| formula | method | remark | result |
|---|---|---|---|
| tetragonal RbAgO(100)/rhombohedral MoS2(0001) interface | r2SCAN+rVV10 with HSE06 band edges | - | valence band step from MoS2 to RbAgO 0.39 eV; conduction band step from MoS2 to RbAgO 1.86 eV |
| CrVO4-type InVO4(011)/rhombohedral RbDyO2(0001) interface | r2SCAN+rVV10 with HSE06 band edges | 4f levels left out | valence band step from RbDyO2 to InVO4 -2.69 eV; conduction band step from RbDyO2 to InVO4 -3.08 eV |
| trigonal PtS2(0001)/rhombohedral TlBiS2(0001) interface | r2SCAN+rVV10 with HSE06 band edges | - | valence band step from TlBiS2 to PtS2 -1.09 eV |
| I-42d ZnSiAs2(110) on P-4m2 Ga2AsP(112) [zincblende (110)], fit 2 | r2SCAN+rVV10 with dielectric-dependent hybrid r2SCAN band edges | not checked against measurements | valence band step from Ga2AsP to ZnSiAs2 0.07 eV; conduction band step from Ga2AsP to ZnSiAs2 -0.01 eV |
| rhombohedral BiFeO3(11-20)/tetragonal InGaP2(112) [zincblende (110)] interface | r2SCAN+rVV10 with HSE06 band edges | - | valence band step from InGaP2 to BiFeO3 -1.59 eV; conduction band step from InGaP2 to BiFeO3 0.01 eV |
| orthorhombic RuSb2(110)/monoclinic ZrS3(001) interface | r2SCAN+rVV10 with HSE06 band edges | - | valence band step from ZrS3 to RuSb2 1.14 eV; conduction band step from ZrS3 to RuSb2 -0.31 eV |
| hexagonal AlN(11-20)/monoclinic AlGa3N4(010) [wurtzite (11-20)] interface | r2SCAN+rVV10 with HSE06 band edges | - | valence band step from AlGa3N4 to AlN -0.64 eV; conduction band step from AlGa3N4 to AlN 1.27 eV |
| F-43m ZnTe(110) on P-4m2 AlInAs2(100) [zincblende (110)] | r2SCAN+rVV10 with dielectric-dependent hybrid r2SCAN band edges | not checked against measurements | valence band step from AlInAs2 to ZnTe -0.08 eV; conduction band step from AlInAs2 to ZnTe 0.63 eV |